DFT results

single GeS sheet adopting the SnS crystal structure, at +4% strain along the armchair axis with the other axis held, uniform polarization reversal at fixed lattice, s is the path length over all atoms by r2SCAN+rVV10 (remark: not checked against measurements) -> ΔE at s = 0.22 Å relative to the starting configuration 87.7 meV per 4-atom cell, ΔE at s = 0.49 Å relative to the starting configuration 436.3 meV per 4-atom cell, ΔE at s = 0.82 Å relative to the starting configuration 740.9 meV per 4-atom cell, ΔE at s = 1.38 Å relative to the starting configuration 299.8 meV per 4-atom cell, ΔE at s = 1.79 Å relative to the starting configuration 255.9 meV per 4-atom cell